Calculated properties

## adsorbed Ni cluster of size n = 5 on Al(111), lowest total energy among the structures sampled, no cluster-surface reaction
r²SCAN+rVV10 results
remark: this method missed its lab check; rests on an intact structure that is metastable against reacting with the surface
−E<sub>form</sub> per atom of the adsorbed cluster, relative to isolated adatoms (positive = stable): 0.51 eV
energy per atom relative to the bulk metal: 0.47 eV
E<sub>b</sub>/n relative to isolated gas-phase atoms (positive = bound): 4.37 eV
reaction energy for dissociation into adsorbed fragments of 3 and 2 atoms: 0.89 eV